Simulation summary

RPBE//rev-vdW-DF2 gives CH2CH2I* on Ir(111) at an EtCp precoverage of 1.9 nm⁻² (in-plane cell area 1.61 nm²) (remark: the same calculation in rev-vdW-DF2 missed its lab check on clean surfaces; the clean surface's cell may differ in width) a change in adsorption energy from the clean surface (positive if weaker) of 0.29 eV.
rev-vdW-DF2 predicts that atomic I adsorbed on Ru(0001) precovered with 1.3 cod per nm² (1.59 nm² cell, cod: 1,5-cyclooctadiene) (remark: this method missed its lab check on clean surfaces; the clean surface's cell may differ in width) has a change in adsorption energy from the clean surface (positive if weaker) of 0.06 eV.
r2SCAN+rVV10//rev-vdW-DF2 gives MoCl4 on the (110) surface of molybdenum precovered with 14.3 aluminum atoms per nm² (in-plane cell area 1.12 nm²) (remark: the same calculation in rev-vdW-DF2 missed its lab check on clean surfaces; it may split as it lands; an adsorbed state may be short-lived) a change in adsorption energy from the clean surface (positive if weaker) of 2.14 eV.